{"formula": "BiSb5Te9", "case": "2D slab, +0.5% uniaxial strain along a shortest lattice vector", "xc": "PET-OMat-S (machine-learned potential)", "E(ε) − E(0) [meV atom⁻¹]": 0.159, "σ2D (uniaxial, tensile positive) [N/m]": 0.256}
{"formula": "Pd2Ni2SiGe3", "sg": "Pm", "case": "-3% biaxial strain in the (001) plane, other dimensions held", "xc": "SevenNet-0 (machine-learned potential)", "E(ε) − E(0) [meV atom⁻¹]": 28.93, "mean in-plane normal stress in the tension-positive convention [GPa]": -11.30}
{"formula": "rhombohedral Ni2Cu3", "sg": "R-3m, no. 166", "case": "+1% uniaxial strain along [0001]", "xc": "EAM (force field)", "E(ε) − E(0) [meV atom⁻¹]": 0.844, "uniaxial normal stress (compression negative) [GPa]": 2.412}
{"formula": "trigonal GeSi2", "sg": "P3m1, no. 156", "case": "+1% uniaxial strain along [0001]", "xc": "Tersoff (force field)", "E(ε) − E(0) [meV atom⁻¹]": 1.065, "uniaxial normal stress (compression negative) [GPa]": 1.635}
{"formula": "rhombohedral ordered Sn0.75Si0.25O2", "sg": "R-3, no. 148", "case": "+2.4% biaxial strain in the (0001) plane", "xc": "GGA-PBEsol", "E(ε) − E(0) [meV atom⁻¹]": 17.30, "mean in-plane normal stress in the tension-positive convention [GPa]": 11.24}
{"formula": "zincblende ZnTe", "case": "+1% biaxial strain in the (001) plane, other dimensions held", "xc": "r2SCAN+D3(BJ)", "E(ε) − E(0) [meV atom⁻¹]": 1.440, "mean in-plane normal stress in the tension-positive convention [GPa]": 1.127}
{"formula": "orthorhombic LiAuO", "sg": "Fddd, no. 70", "case": "-2.25% uniaxial strain along [100], other dimensions held", "xc": "GGA-PBE", "E(ε) − E(0) [meV atom⁻¹]": 3.396, "uniaxial normal stress (compression negative) [GPa]": -3.708}
{"formula": "tetragonal WTeMo2O12", "sg": "I4mm, no. 107", "case": "+3% biaxial strain in the (001) plane", "xc": "SevenNet-l3i5 (machine-learned potential)", "E(ε) − E(0) [meV atom⁻¹]": 36.93, "mean in-plane normal stress in the tension-positive convention [GPa]": 12.87}
{"formula": "tetragonal TaWCo6", "sg": "P4/mmm, no. 123", "case": "+1.6% biaxial strain in the (001) plane", "xc": "EAM (force field)", "E(ε) − E(0) [meV atom⁻¹]": 0.768, "mean in-plane normal stress in the tension-positive convention [GPa]": 0.532}
{"formula": "orthorhombic TaNbCN", "sg": "Pmm2, no. 25", "case": "+2.4% biaxial strain in the (010) plane", "xc": "PET-OMat-S (machine-learned potential)", "E(ε) − E(0) [meV atom⁻¹]": 26.38, "mean in-plane normal stress in the tension-positive convention [GPa]": 15.05}
{"formula": "BiSbTe3", "case": "2D slab, +3% biaxial strain in its plane", "xc": "PBE+D3(BJ)", "E(ε) − E(0) [meV atom⁻¹]": 12.48, "avg. in-plane σ2D (tension > 0) [N/m]": 1.993}
{"formula": "3C-SiC", "sg": "F-43m, no. 216", "case": "+1% biaxial strain in the (001) plane", "xc": "GGA-PBEsol", "E(ε) − E(0) [meV atom⁻¹]": 2.598, "mean in-plane normal stress in the tension-positive convention [GPa]": 4.163}
{"formula": "orthorhombic ordered W0.5Mo0.5O3", "sg": "Amm2, no. 38", "case": "+2% biaxial strain in the (001) plane", "xc": "GGA-PBE", "E(ε) − E(0) [meV atom⁻¹]": 9.496, "mean in-plane normal stress in the tension-positive convention [GPa]": 5.238}
{"formula": "HfV5CN5", "sg": "P3m1", "case": "-3.6% biaxial strain in the (0001) plane, other dimensions held", "xc": "MACE-MPA-0 (machine-learned potential)", "E(ε) − E(0) [meV atom⁻¹]": 48.44, "mean in-plane normal stress in the tension-positive convention [GPa]": -24.50}
{"formula": "HfGe2SiO8", "sg": "P3", "case": "+2.4% biaxial strain in the (0001) plane, other dimensions held", "xc": "CHGNet 0.3.0 (machine-learned potential)", "E(ε) − E(0) [meV atom⁻¹]": 3.002, "mean in-plane normal stress in the tension-positive convention [GPa]": 1.007}
{"formula": "tetragonal La2RuAlO6", "sg": "I4/m, no. 87", "case": "+0.5% biaxial strain in the (001) plane", "xc": "SevenNet-0 (machine-learned potential)", "E(ε) − E(0) [meV atom⁻¹]": 0.429, "mean in-plane normal stress in the tension-positive convention [GPa]": 1.061}